A-La₂O₃, nearest-neighbor Vac_O–Hf_La pair, charge 0, spin 1/2, on the O site with 4 La at a mean 2.39 Å, about Cs symmetry, nucleus: La with 7 O at 2.37 to 2.78 Å, 3.86 Å from the atom with the most spin; r2SCAN on HSE06 geometries (remark: hardly checked against measurements for such a metal; this charge is never the stable one; the orbital term is left out, and may be large; the isotropic part lacks core polarization); isotropic hyperfine constant a_iso of ¹³⁹La -7.85 MHz; ¹³⁹La dipolar hyperfine term A_dip (A∥ = A_iso + 2A_dip) 2.39 MHz